Relaxed structures from a DFT study of atomic H adsorbed on Al-terminated RuAl(100) precovered with 1.9 PF3 per nm²

They can include metastable forms and reference structures, such as a clean host or a free molecule. Learned potentials proposed many of the starting structures, and made any amorphous part.

A slab (Al48F6HP2Ru36), relaxed in rev-vdW-DF2 with the first 48 atoms held:
93
Lattice="10.7907 0 0 -4.1503 9.9606 0 0 0 25" pbc="T T F"
Al 0 0 6
Al 4.15 0.83 6
Al 8.3 1.66 6
Al 1.66 2.49 6
Al 5.81 3.32 6
Al -0.83 4.15 6
Al 3.32 4.98 6
Al 7.471 5.81 6
Al 0.83 6.64 6
Al 4.98 7.471 6
Al -1.66 8.3 6
Al 2.49 9.131 6
Ru 2.075 0.415 7.496
Ru 6.225 1.245 7.496
Ru -0.415 2.075 7.496
Ru 3.735 2.905 7.496
Ru 7.886 3.735 7.496
Ru 1.245 4.565 7.496
Ru 5.395 5.395 7.496
Ru -1.245 6.225 7.496
Ru 2.905 7.056 7.496
Ru 7.055 7.886 7.496
Ru 0.415 8.716 7.496
Ru 4.565 9.546 7.496
Al 0 0 8.993
Al 4.15 0.83 8.993
Al 8.3 1.66 8.993
Al 1.66 2.49 8.993
Al 5.81 3.32 8.993
Al -0.83 4.15 8.993
Al 3.32 4.98 8.993
Al 7.471 5.81 8.993
Al 0.83 6.64 8.993
Al 4.98 7.471 8.993
Al -1.66 8.3 8.993
Al 2.49 9.131 8.993
Ru 2.075 0.415 10.489
Ru 6.225 1.245 10.489
Ru -0.415 2.075 10.489
Ru 3.735 2.905 10.489
Ru 7.886 3.735 10.489
Ru 1.245 4.565 10.489
Ru 5.395 5.395 10.489
Ru -1.245 6.225 10.489
Ru 2.905 7.056 10.489
Ru 7.055 7.886 10.489
Ru 0.415 8.716 10.489
Ru 4.565 9.546 10.489
Al 4.153 0.847 11.982
Al 8.308 1.681 11.955
Al 1.677 2.519 12
Al 5.796 3.311 11.982
Al -0.805 4.187 12.007
Al 3.3 4.954 12
Al 7.497 5.819 11.986
Al 0.805 6.603 12.007
Al 4.986 7.479 11.968
Al -1.657 8.272 11.986
Al 2.474 9.116 11.955
Al 6.635 9.952 11.968
Ru 2.071 0.405 13.447
Ru 5.403 5.403 13.447
Ru 6.235 1.239 13.483
Ru -0.399 2.079 13.501
Ru 7.891 3.766 13.516
Ru 2.907 7.039 13.501
Ru 7.066 7.879 13.523
Ru 0.389 8.699 13.516
Ru 4.553 9.554 13.47
Ru 3.734 2.907 13.642
Ru 1.287 4.538 13.66
Ru -1.287 6.254 13.653
Al 8.305 1.661 14.748
Al 2.491 9.126 14.748
Al -0.838 4.131 14.826
Al 0.845 6.655 14.826
Al 4.972 7.544 14.834
Al 6.569 9.94 14.837
Al 4.231 0.78 14.864
Al 5.888 3.265 14.867
Al 1.636 2.343 14.961
Al 3.448 5.06 14.961
Al 7.346 5.817 14.961
Al -1.714 8.413 14.961
H 3.711 2.919 15.303
F 0.045 0.068 16.639
F 4.112 0.795 16.641
F 5.831 3.359 16.64
F 4.938 7.397 16.64
P 2.036 0.434 16.751
P 5.362 5.431 16.752
F 1.998 0.525 18.369
F 5.263 5.439 18.369

A slab (Al48F6HP2Ru36), relaxed in rev-vdW-DF2 with the first 48 atoms held:
93
Lattice="10.7907 0 0 -4.1503 9.9606 0 0 0 25" pbc="T T F"
Al 0 0 6
Al 4.15 0.83 6
Al 8.3 1.66 6
Al 1.66 2.49 6
Al 5.81 3.32 6
Al -0.83 4.15 6
Al 3.32 4.98 6
Al 7.471 5.81 6
Al 0.83 6.64 6
Al 4.98 7.471 6
Al -1.66 8.3 6
Al 2.49 9.131 6
Ru 2.075 0.415 7.496
Ru 6.225 1.245 7.496
Ru -0.415 2.075 7.496
Ru 3.735 2.905 7.496
Ru 7.886 3.735 7.496
Ru 1.245 4.565 7.496
Ru 5.395 5.395 7.496
Ru -1.245 6.225 7.496
Ru 2.905 7.056 7.496
Ru 7.055 7.886 7.496
Ru 0.415 8.716 7.496
Ru 4.565 9.546 7.496
Al 0 0 8.993
Al 4.15 0.83 8.993
Al 8.3 1.66 8.993
Al 1.66 2.49 8.993
Al 5.81 3.32 8.993
Al -0.83 4.15 8.993
Al 3.32 4.98 8.993
Al 7.471 5.81 8.993
Al 0.83 6.64 8.993
Al 4.98 7.471 8.993
Al -1.66 8.3 8.993
Al 2.49 9.131 8.993
Ru 2.075 0.415 10.489
Ru 6.225 1.245 10.489
Ru -0.415 2.075 10.489
Ru 3.735 2.905 10.489
Ru 7.886 3.735 10.489
Ru 1.245 4.565 10.489
Ru 5.395 5.395 10.489
Ru -1.245 6.225 10.489
Ru 2.905 7.056 10.489
Ru 7.055 7.886 10.489
Ru 0.415 8.716 10.489
Ru 4.565 9.546 10.489
Al 4.166 0.849 11.992
Al 8.302 1.645 11.978
Al 1.678 2.503 11.989
Al 5.793 3.308 11.989
Al -0.832 4.165 11.978
Al 3.305 4.961 11.992
Al 7.491 5.819 11.98
Al 0.838 6.625 11.979
Al 4.984 7.482 11.976
Al -1.664 8.289 11.976
Al 2.482 9.147 11.979
Al 6.62 9.952 11.98
Ru 2.068 0.408 13.451
Ru -0.41 2.064 13.509
Ru 7.88 3.746 13.509
Ru 5.403 5.402 13.451
Ru -1.236 6.262 13.547
Ru 2.92 7.054 13.515
Ru 7.055 7.886 13.529
Ru 0.4 8.717 13.515
Ru 4.556 9.509 13.548
Ru 6.233 1.286 13.558
Ru 3.735 2.905 13.635
Ru 1.237 4.525 13.558
Al 8.31 1.665 14.785
Al -0.839 4.146 14.785
Al 0.84 6.644 14.786
Al 2.48 9.128 14.786
Al 4.216 0.79 14.889
Al 1.628 2.36 14.946
Al 5.843 3.451 14.946
Al 3.254 5.02 14.888
Al 7.534 5.843 14.872
Al 5.016 7.371 14.912
Al -1.696 8.4 14.911
Al 6.577 9.928 14.871
H 3.735 2.904 15.291
F 0.041 0.091 16.673
F 4.125 0.869 16.663
F 3.347 4.942 16.664
F 7.43 5.721 16.672
P 2.021 0.499 16.789
P 5.446 5.312 16.79
F 1.953 0.711 18.394
F 5.512 5.106 18.395

A slab (Al48F6HP2Ru36), relaxed in rev-vdW-DF2 with the first 48 atoms held:
93
Lattice="10.7907 0 0 -4.1503 9.9606 0 0 0 25" pbc="T T F"
Al 0 0 6
Al 4.15 0.83 6
Al 8.3 1.66 6
Al 1.66 2.49 6
Al 5.81 3.32 6
Al -0.83 4.15 6
Al 3.32 4.98 6
Al 7.471 5.81 6
Al 0.83 6.64 6
Al 4.98 7.471 6
Al -1.66 8.3 6
Al 2.49 9.131 6
Ru 2.075 0.415 7.496
Ru 6.225 1.245 7.496
Ru -0.415 2.075 7.496
Ru 3.735 2.905 7.496
Ru 7.886 3.735 7.496
Ru 1.245 4.565 7.496
Ru 5.395 5.395 7.496
Ru -1.245 6.225 7.496
Ru 2.905 7.056 7.496
Ru 7.055 7.886 7.496
Ru 0.415 8.716 7.496
Ru 4.565 9.546 7.496
Al 0 0 8.993
Al 4.15 0.83 8.993
Al 8.3 1.66 8.993
Al 1.66 2.49 8.993
Al 5.81 3.32 8.993
Al -0.83 4.15 8.993
Al 3.32 4.98 8.993
Al 7.471 5.81 8.993
Al 0.83 6.64 8.993
Al 4.98 7.471 8.993
Al -1.66 8.3 8.993
Al 2.49 9.131 8.993
Ru 2.075 0.415 10.489
Ru 6.225 1.245 10.489
Ru -0.415 2.075 10.489
Ru 3.735 2.905 10.489
Ru 7.886 3.735 10.489
Ru 1.245 4.565 10.489
Ru 5.395 5.395 10.489
Ru -1.245 6.225 10.489
Ru 2.905 7.056 10.489
Ru 7.055 7.886 10.489
Ru 0.415 8.716 10.489
Ru 4.565 9.546 10.489
Al 0.017 -0.001 11.958
Al 4.138 0.86 11.99
Al 8.289 1.675 11.954
Al 1.684 2.522 12.002
Al 5.792 3.305 11.993
Al -0.801 4.176 11.993
Al 3.304 4.944 12.014
Al 7.489 5.812 11.978
Al 0.816 6.606 11.998
Al 4.968 7.473 11.97
Al -1.671 8.29 11.982
Al 2.499 9.12 11.967
Ru 0.413 8.696 13.436
Ru 2.092 0.408 13.531
Ru 6.213 1.22 13.501
Ru -0.422 2.092 13.484
Ru 7.885 3.756 13.511
Ru 5.399 5.393 13.454
Ru 2.89 7.046 13.524
Ru 7.046 7.865 13.496
Ru 4.574 9.563 13.475
Ru -1.264 6.237 13.579
Ru 3.754 2.894 13.71
Ru 1.284 4.621 13.674
Al 8.289 1.657 14.752
Al 1.592 2.456 14.803
Al -0.85 4.168 14.815
Al 4.971 7.541 14.825
Al 2.559 9.141 14.842
Al 6.64 9.951 14.752
Al 4.196 0.66 14.923
Al 5.904 3.24 14.911
Al 7.369 5.801 14.928
Al -1.756 8.288 14.908
Al 3.454 5.08 14.984
Al 0.8 6.771 14.971
H 3.737 2.88 15.373
F 5.012 7.395 16.644
F 5.865 3.31 16.673
F -1.655 8.342 16.683
F 2.42 9.134 16.651
P 5.399 5.475 16.771
P 0.455 8.759 16.776
F 5.327 5.528 18.389
F 0.488 8.807 18.393

A slab (Al48F6HP2Ru36), relaxed in rev-vdW-DF2 with the first 48 atoms held:
93
Lattice="10.7907 0 0 -4.1503 9.9606 0 0 0 25" pbc="T T F"
Al 0 0 6
Al 4.15 0.83 6
Al 8.3 1.66 6
Al 1.66 2.49 6
Al 5.81 3.32 6
Al -0.83 4.15 6
Al 3.32 4.98 6
Al 7.471 5.81 6
Al 0.83 6.64 6
Al 4.98 7.471 6
Al -1.66 8.3 6
Al 2.49 9.131 6
Ru 2.075 0.415 7.496
Ru 6.225 1.245 7.496
Ru -0.415 2.075 7.496
Ru 3.735 2.905 7.496
Ru 7.886 3.735 7.496
Ru 1.245 4.565 7.496
Ru 5.395 5.395 7.496
Ru -1.245 6.225 7.496
Ru 2.905 7.056 7.496
Ru 7.055 7.886 7.496
Ru 0.415 8.716 7.496
Ru 4.565 9.546 7.496
Al 0 0 8.993
Al 4.15 0.83 8.993
Al 8.3 1.66 8.993
Al 1.66 2.49 8.993
Al 5.81 3.32 8.993
Al -0.83 4.15 8.993
Al 3.32 4.98 8.993
Al 7.471 5.81 8.993
Al 0.83 6.64 8.993
Al 4.98 7.471 8.993
Al -1.66 8.3 8.993
Al 2.49 9.131 8.993
Ru 2.075 0.415 10.489
Ru 6.225 1.245 10.489
Ru -0.415 2.075 10.489
Ru 3.735 2.905 10.489
Ru 7.886 3.735 10.489
Ru 1.245 4.565 10.489
Ru 5.395 5.395 10.489
Ru -1.245 6.225 10.489
Ru 2.905 7.056 10.489
Ru 7.055 7.886 10.489
Ru 0.415 8.716 10.489
Ru 4.565 9.546 10.489
Al 4.152 0.839 11.975
Al 8.304 1.628 11.992
Al 1.646 2.469 11.96
Al 5.801 3.322 11.978
Al -0.823 4.156 11.975
Al 3.335 5.003 11.964
Al 7.47 5.834 11.991
Al 0.836 6.632 11.978
Al 5.008 7.511 12.034
Al -1.692 8.291 11.992
Al 2.512 9.139 11.991
Al 6.614 9.922 12.016
Ru 7.885 3.729 13.442
Ru 0.41 8.712 13.442
Ru 2.077 0.384 13.522
Ru 6.236 1.243 13.531
Ru -0.444 2.065 13.522
Ru 3.725 2.912 13.479
Ru 1.256 4.558 13.478
Ru 5.422 5.431 13.527
Ru -1.25 6.235 13.531
Ru 2.928 7.093 13.527
Ru 7.081 7.842 13.652
Ru 4.515 9.552 13.651
Al 1.657 2.485 14.75
Al 5.739 3.328 14.847
Al 3.33 4.995 14.753
Al 0.865 6.577 14.848
Al 6.638 9.96 14.822
Al 4.14 0.897 14.855
Al -0.764 4.167 14.856
Al 8.255 1.761 14.97
Al 7.515 5.689 14.967
Al -1.549 8.296 14.969
Al 2.361 9.125 14.967
Al 4.972 7.459 15.13
F 4.109 0.782 16.639
F 5.871 3.353 16.641
F -0.857 4.091 16.639
F 0.84 6.708 16.642
H 4.942 7.412 16.741
P 7.878 3.709 16.751
P 0.395 8.699 16.752
F 7.875 3.69 18.364
F 0.383 8.691 18.364

A slab (Al48F6P2Ru36), relaxed in rev-vdW-DF2 with the first 48 atoms held:
92
Lattice="10.7907 0 0 -4.1503 9.9606 0 0 0 25" pbc="T T F"
Al 0 0 6
Al 4.15 0.83 6
Al 8.3 1.66 6
Al 1.66 2.49 6
Al 5.81 3.32 6
Al -0.83 4.15 6
Al 3.32 4.98 6
Al 7.471 5.81 6
Al 0.83 6.64 6
Al 4.98 7.471 6
Al -1.66 8.3 6
Al 2.49 9.131 6
Ru 2.075 0.415 7.496
Ru 6.225 1.245 7.496
Ru -0.415 2.075 7.496
Ru 3.735 2.905 7.496
Ru 7.886 3.735 7.496
Ru 1.245 4.565 7.496
Ru 5.395 5.395 7.496
Ru -1.245 6.225 7.496
Ru 2.905 7.056 7.496
Ru 7.055 7.886 7.496
Ru 0.415 8.716 7.496
Ru 4.565 9.546 7.496
Al 0 0 8.993
Al 4.15 0.83 8.993
Al 8.3 1.66 8.993
Al 1.66 2.49 8.993
Al 5.81 3.32 8.993
Al -0.83 4.15 8.993
Al 3.32 4.98 8.993
Al 7.471 5.81 8.993
Al 0.83 6.64 8.993
Al 4.98 7.471 8.993
Al -1.66 8.3 8.993
Al 2.49 9.131 8.993
Ru 2.075 0.415 10.489
Ru 6.225 1.245 10.489
Ru -0.415 2.075 10.489
Ru 3.735 2.905 10.489
Ru 7.886 3.735 10.489
Ru 1.245 4.565 10.489
Ru 5.395 5.395 10.489
Ru -1.245 6.225 10.489
Ru 2.905 7.056 10.489
Ru 7.055 7.886 10.489
Ru 0.415 8.716 10.489
Ru 4.565 9.546 10.489
Al 4.157 0.835 11.976
Al 8.314 1.68 11.962
Al 1.658 2.516 11.991
Al 5.808 3.312 11.976
Al -0.806 4.185 12.013
Al 3.295 4.973 11.991
Al 7.496 5.818 11.991
Al 0.807 6.605 12.013
Al 4.983 7.478 11.975
Al -1.657 8.274 11.991
Al 2.477 9.111 11.962
Al 6.634 9.956 11.976
Ru 2.075 0.415 13.446
Ru 5.396 5.395 13.446
Ru 6.234 1.239 13.482
Ru -0.388 2.082 13.526
Ru 3.727 2.911 13.532
Ru 7.881 3.763 13.525
Ru 2.909 7.027 13.525
Ru 7.065 7.879 13.531
Ru 0.388 8.709 13.525
Ru 4.556 9.552 13.482
Ru 1.292 4.534 13.659
Ru -1.291 6.256 13.658
Al 8.302 1.663 14.754
Al -0.842 4.133 14.829
Al 0.841 6.657 14.83
Al 2.488 9.127 14.754
Al 4.215 0.845 14.857
Al 5.822 3.253 14.861
Al 4.971 7.536 14.852
Al 6.575 9.944 14.856
Al 1.713 2.368 14.97
Al 3.454 4.978 14.97
Al 7.339 5.811 14.971
Al -1.712 8.422 14.971
F 0.045 0.042 16.648
F 4.112 0.777 16.646
F 5.846 3.366 16.647
F 4.959 7.406 16.647
P 2.074 0.409 16.758
P 5.396 5.408 16.759
F 2.069 0.397 18.376
F 5.398 5.42 18.378
